Computed values

When Sr5Sb3F (I4/mcm) is calculated with r²SCAN+rVV10, the square root of the c-axis mean-square displacement (MSD) of Sr at 298 K is 0.121 Å, the root mean square atomic displacement (Sr, ⊥ c, 298 K) is 0.119 Å, the square root of the c-axis mean-square displacement (MSD) of Sb at 298 K is 0.109 Å, the root mean square atomic displacement (Sb, ⊥ c, 298 K) is 0.104 Å, the square root of the c-axis mean-square displacement (MSD) of F at 298 K is 0.098 Å and the root mean square atomic displacement (F, ⊥ c, 298 K) is 0.116 Å. We ran r2SCAN on MnLa4OSe6 (P63mc) and found that its square root of the c-axis mean-square displacement (MSD) of Se at 298 K is 0.103 Å and its root mean square atomic displacement (Se, ⊥ c, 298 K) is 0.109 Å. We ran r2SCAN on Y2CaS4 (Pnma) and found that its Ca rms displacement from equilibrium along a, ⟨u_a²⟩^(1/2), at 298 K is 0.100 Å, its RMS atomic displacement (Ca, b axis, 298 K) is 0.096 Å, its square root of the c-axis mean-square displacement (MSD) of Ca at 298 K is 0.111 Å, its Y rms displacement from equilibrium along a, ⟨u_a²⟩^(1/2), at 298 K is 0.084 Å, its RMS atomic displacement (Y, b axis, 298 K) is 0.081 Å and its square root of the c-axis mean-square displacement (MSD) of Y at 298 K is 0.095 Å. When GdFeO3-type TiSmO3 is calculated with r²SCAN+U, the Sm rms displacement from equilibrium along a, ⟨u_a²⟩^(1/2), at 298 K is 0.066 Å, the RMS atomic displacement (Sm, b axis, 298 K) is 0.070 Å, the square root of the c-axis mean-square displacement (MSD) of Sm at 298 K is 0.071 Å, the Ti rms displacement from equilibrium along a, ⟨u_a²⟩^(1/2), at 298 K is 0.060 Å, the RMS atomic displacement (Ti, b axis, 298 K) is 0.060 Å and the square root of the c-axis mean-square displacement (MSD) of Ti at 298 K is 0.060 Å. When potassium pyrosulfate (C2/c) is calculated with r2SCAN, the O rms displacement from equilibrium along a, ⟨u_a²⟩^(1/2), at 298 K is 0.154 Å, the RMS atomic displacement (O, b axis, 298 K) is 0.172 Å and the square root of the c-axis mean-square displacement (MSD) of O at 298 K is 0.160 Å. We ran r2SCAN on rubidium tetrafluoroaluminate (Pmmn) and found that its Rb rms displacement from equilibrium along a, ⟨u_a²⟩^(1/2), at 298 K is 0.115 Å, its RMS atomic displacement (Rb, b axis, 298 K) is 0.114 Å, its square root of the c-axis mean-square displacement (MSD) of Rb at 298 K is 0.151 Å, its Al rms displacement from equilibrium along a, ⟨u_a²⟩^(1/2), at 298 K is 0.072 Å, its RMS atomic displacement (Al, b axis, 298 K) is 0.071 Å and its square root of the c-axis mean-square displacement (MSD) of Al at 298 K is 0.083 Å. When CrNdOS2 (C2/m) is calculated with r2SCAN, the O rms displacement from equilibrium along a, ⟨u_a²⟩^(1/2), at 298 K is 0.069 Å, the RMS atomic displacement (O, b axis, 298 K) is 0.076 Å, the square root of the c-axis mean-square displacement (MSD) of O at 298 K is 0.078 Å, the S rms displacement from equilibrium along a, ⟨u_a²⟩^(1/2), at 298 K is 0.079 Å, the RMS atomic displacement (S, b axis, 298 K) is 0.071 Å and the square root of the c-axis mean-square displacement (MSD) of S at 298 K is 0.073 Å. When Cs2CeBr4Cl2 (C2/m) is calculated with r²SCAN+rVV10, the Cs rms displacement from equilibrium along a, ⟨u_a²⟩^(1/2), at 298 K is 0.170 Å, the RMS atomic displacement (Cs, b axis, 298 K) is 0.189 Å, the square root of the c-axis mean-square displacement (MSD) of Cs at 298 K is 0.181 Å, the Ce rms displacement from equilibrium along a, ⟨u_a²⟩^(1/2), at 298 K is 0.128 Å, the RMS atomic displacement (Ce, b axis, 298 K) is 0.126 Å and the square root of the c-axis mean-square displacement (MSD) of Ce at 298 K is 0.148 Å. When Co5V4As5 (I-4) is calculated with r2SCAN, the square root of the c-axis mean-square displacement (MSD) of V at 298 K is 0.059 Å, the root mean square atomic displacement (V, ⊥ c, 298 K) is 0.059 Å, the square root of the c-axis mean-square displacement (MSD) of Co at 298 K is 0.060 Å, the root mean square atomic displacement (Co, ⊥ c, 298 K) is 0.060 Å, the square root of the c-axis mean-square displacement (MSD) of As at 298 K is 0.063 Å and the root mean square atomic displacement (As, ⊥ c, 298 K) is 0.062 Å. When CaZnSiO4·H2O (Cc) is calculated with r2SCAN, the O rms displacement from equilibrium along a, ⟨u_a²⟩^(1/2), at 298 K is 0.092 Å, the RMS atomic displacement (O, b axis, 298 K) is 0.094 Å and the square root of the c-axis mean-square displacement (MSD) of O at 298 K is 0.095 Å. We ran r²SCAN+U on Ru4FeSr10O20 (I4/m) and found that its square root of the c-axis mean-square displacement (MSD) of Sr at 298 K is 0.067 Å, its root mean square atomic displacement (Sr, ⊥ c, 298 K) is 0.087 Å, its square root of the c-axis mean-square displacement (MSD) of Fe at 298 K is 0.071 Å, its root mean square atomic displacement (Fe, ⊥ c, 298 K) is 0.059 Å, its square root of the c-axis mean-square displacement (MSD) of Ru at 298 K is 0.059 Å and its root mean square atomic displacement (Ru, ⊥ c, 298 K) is 0.050 Å. We ran r2SCAN on PtY2BaO5 (P4/mbm) and found that its square root of the c-axis mean-square displacement (MSD) of O at 298 K is 0.086 Å and its root mean square atomic displacement (O, ⊥ c, 298 K) is 0.094 Å. We ran r²SCAN+rVV10 on HfAg2Ba2Se5 (C2/m) and found that its Hf rms displacement from equilibrium along a, ⟨u_a²⟩^(1/2), at 298 K is 0.104 Å, its RMS atomic displacement (Hf, b axis, 298 K) is 0.099 Å, its square root of the c-axis mean-square displacement (MSD) of Hf at 298 K is 0.097 Å, its Se rms displacement from equilibrium along a, ⟨u_a²⟩^(1/2), at 298 K is 0.120 Å, its RMS atomic displacement (Se, b axis, 298 K) is 0.098 Å and its square root of the c-axis mean-square displacement (MSD) of Se at 298 K is 0.111 Å. When V5Sb4 (I4/m) is calculated with r2SCAN, the square root of the c-axis mean-square displacement (MSD) of V at 298 K is 0.086 Å, the root mean square atomic displacement (V, ⊥ c, 298 K) is 0.076 Å, the square root of the c-axis mean-square displacement (MSD) of Sb at 298 K is 0.077 Å and the root mean square atomic displacement (Sb, ⊥ c, 298 K) is 0.079 Å. When IrCrFeO6 (P-31c) is calculated with r²SCAN+U, the square root of the c-axis mean-square displacement (MSD) of O at 298 K is 0.076 Å and the root mean square atomic displacement (O, ⊥ c, 298 K) is 0.069 Å. We ran r2SCAN on sodium hydrosulfide (P21/m) and found that its Na rms displacement from equilibrium along a, ⟨u_a²⟩^(1/2), at 298 K is 0.172 Å, its RMS atomic displacement (Na, b axis, 298 K) is 0.181 Å, its square root of the c-axis mean-square displacement (MSD) of Na at 298 K is 0.173 Å, its H rms displacement from equilibrium along a, ⟨u_a²⟩^(1/2), at 298 K is 0.231 Å, its RMS atomic displacement (H, b axis, 298 K) is 0.273 Å and its square root of the c-axis mean-square displacement (MSD) of H at 298 K is 0.270 Å. We ran r²SCAN+rVV10 on Ba3Se2S (Immm) and found that its S rms displacement from equilibrium along a, ⟨u_a²⟩^(1/2), at 298 K is 0.105 Å, its RMS atomic displacement (S, b axis, 298 K) is 0.113 Å and its square root of the c-axis mean-square displacement (MSD) of S at 298 K is 0.106 Å. We ran r²SCAN+rVV10 on IrSbSe4 (C2/m) and found that its Se rms displacement from equilibrium along a, ⟨u_a²⟩^(1/2), at 298 K is 0.095 Å, its RMS atomic displacement (Se, b axis, 298 K) is 0.080 Å and its square root of the c-axis mean-square displacement (MSD) of Se at 298 K is 0.083 Å. When Sb2P3O12 (R-3) is calculated with r2SCAN, the square root of the c-axis mean-square displacement (MSD) of Sb at 298 K is 0.086 Å, the root mean square atomic displacement (Sb, ⊥ c, 298 K) is 0.073 Å, the square root of the c-axis mean-square displacement (MSD) of P at 298 K is 0.088 Å, the root mean square atomic displacement (P, ⊥ c, 298 K) is 0.080 Å, the square root of the c-axis mean-square displacement (MSD) of O at 298 K is 0.127 Å and the root mean square atomic displacement (O, ⊥ c, 298 K) is 0.117 Å. We ran r2SCAN on BaB4S7 (Pmn21) and found that its Ba rms displacement from equilibrium along a, ⟨u_a²⟩^(1/2), at 298 K is 0.101 Å, its RMS atomic displacement (Ba, b axis, 298 K) is 0.097 Å, its square root of the c-axis mean-square displacement (MSD) of Ba at 298 K is 0.098 Å, its B rms displacement from equilibrium along a, ⟨u_a²⟩^(1/2), at 298 K is 0.078 Å, its RMS atomic displacement (B, b axis, 298 K) is 0.077 Å and its square root of the c-axis mean-square displacement (MSD) of B at 298 K is 0.078 Å. When C2H3N (Cmc21) is calculated with r²SCAN+rVV10, the C rms displacement from equilibrium along a, ⟨u_a²⟩^(1/2), at 298 K is 0.175 Å, the RMS atomic displacement (C, b axis, 298 K) is 0.170 Å, the square root of the c-axis mean-square displacement (MSD) of C at 298 K is 0.174 Å, the H rms displacement from equilibrium along a, ⟨u_a²⟩^(1/2), at 298 K is 0.250 Å, the RMS atomic displacement (H, b axis, 298 K) is 0.235 Å and the square root of the c-axis mean-square displacement (MSD) of H at 298 K is 0.243 Å. When InMnMgO4 (P4122) is calculated with r²SCAN+U, the square root of the c-axis mean-square displacement (MSD) of O at 298 K is 0.079 Å and the root mean square atomic displacement (O, ⊥ c, 298 K) is 0.073 Å. We ran r2SCAN on RhScCa3O6 (R-3c) and found that its square root of the c-axis mean-square displacement (MSD) of Ca at 298 K is 0.078 Å, its root mean square atomic displacement (Ca, ⊥ c, 298 K) is 0.077 Å, its square root of the c-axis mean-square displacement (MSD) of Sc at 298 K is 0.060 Å, its root mean square atomic displacement (Sc, ⊥ c, 298 K) is 0.066 Å, its square root of the c-axis mean-square displacement (MSD) of Rh at 298 K is 0.051 Å and its root mean square atomic displacement (Rh, ⊥ c, 298 K) is 0.056 Å. When iron chlorine boracite (R3c) is calculated with r²SCAN+U, the square root of the c-axis mean-square displacement (MSD) of Fe at 298 K is 0.079 Å, the root mean square atomic displacement (Fe, ⊥ c, 298 K) is 0.076 Å, the square root of the c-axis mean-square displacement (MSD) of B at 298 K is 0.065 Å, the root mean square atomic displacement (B, ⊥ c, 298 K) is 0.061 Å, the square root of the c-axis mean-square displacement (MSD) of O at 298 K is 0.069 Å and the root mean square atomic displacement (O, ⊥ c, 298 K) is 0.064 Å. When Ga3Cs (I-4m2) is calculated with r2SCAN, the square root of the c-axis mean-square displacement (MSD) of Cs at 298 K is 0.120 Å, the root mean square atomic displacement (Cs, ⊥ c, 298 K) is 0.126 Å, the square root of the c-axis mean-square displacement (MSD) of Ga at 298 K is 0.102 Å and the root mean square atomic displacement (Ga, ⊥ c, 298 K) is 0.109 Å. We ran r2SCAN on ThPr2S5 (Pnma) and found that its S rms displacement from equilibrium along a, ⟨u_a²⟩^(1/2), at 298 K is 0.092 Å, its RMS atomic displacement (S, b axis, 298 K) is 0.088 Å and its square root of the c-axis mean-square displacement (MSD) of S at 298 K is 0.087 Å. We ran r2SCAN on MnGa2S4 (I-4) and found that its square root of the c-axis mean-square displacement (MSD) of Mn at 298 K is 0.124 Å, its root mean square atomic displacement (Mn, ⊥ c, 298 K) is 0.106 Å, its square root of the c-axis mean-square displacement (MSD) of Ga at 298 K is 0.098 Å, its root mean square atomic displacement (Ga, ⊥ c, 298 K) is 0.102 Å, its square root of the c-axis mean-square displacement (MSD) of S at 298 K is 0.106 Å and its root mean square atomic displacement (S, ⊥ c, 298 K) is 0.103 Å. We ran r2SCAN on PdCa2O4 (Pbam) and found that its Ca rms displacement from equilibrium along a, ⟨u_a²⟩^(1/2), at 298 K is 0.072 Å, its RMS atomic displacement (Ca, b axis, 298 K) is 0.088 Å, its square root of the c-axis mean-square displacement (MSD) of Ca at 298 K is 0.065 Å, its Pd rms displacement from equilibrium along a, ⟨u_a²⟩^(1/2), at 298 K is 0.058 Å, its RMS atomic displacement (Pd, b axis, 298 K) is 0.057 Å and its square root of the c-axis mean-square displacement (MSD) of Pd at 298 K is 0.051 Å. We ran r²SCAN+U on Bi2NiAlO6 (R3) and found that its square root of the c-axis mean-square displacement (MSD) of O at 298 K is 0.083 Å and its root mean square atomic displacement (O, ⊥ c, 298 K) is 0.079 Å. We ran r2SCAN on InZn2PN4 (Pmn21) and found that its Zn rms displacement from equilibrium along a, ⟨u_a²⟩^(1/2), at 298 K is 0.073 Å, its RMS atomic displacement (Zn, b axis, 298 K) is 0.069 Å, its square root of the c-axis mean-square displacement (MSD) of Zn at 298 K is 0.071 Å, its In rms displacement from equilibrium along a, ⟨u_a²⟩^(1/2), at 298 K is 0.063 Å, its RMS atomic displacement (In, b axis, 298 K) is 0.068 Å and its square root of the c-axis mean-square displacement (MSD) of In at 298 K is 0.067 Å. When CdSiAsP (Cc) is calculated with r2SCAN, the As rms displacement from equilibrium along a, ⟨u_a²⟩^(1/2), at 298 K is 0.088 Å, the RMS atomic displacement (As, b axis, 298 K) is 0.089 Å, the square root of the c-axis mean-square displacement (MSD) of As at 298 K is 0.101 Å, the P rms displacement from equilibrium along a, ⟨u_a²⟩^(1/2), at 298 K is 0.088 Å, the RMS atomic displacement (P, b axis, 298 K) is 0.089 Å and the square root of the c-axis mean-square displacement (MSD) of P at 298 K is 0.086 Å. When Li3TeO4H (P21/m) is calculated with r²SCAN+rVV10, the Te rms displacement from equilibrium along a, ⟨u_a²⟩^(1/2), at 298 K is 0.094 Å, the RMS atomic displacement (Te, b axis, 298 K) is 0.095 Å, the square root of the c-axis mean-square displacement (MSD) of Te at 298 K is 0.098 Å, the O rms displacement from equilibrium along a, ⟨u_a²⟩^(1/2), at 298 K is 0.102 Å, the RMS atomic displacement (O, b axis, 298 K) is 0.102 Å and the square root of the c-axis mean-square displacement (MSD) of O at 298 K is 0.129 Å.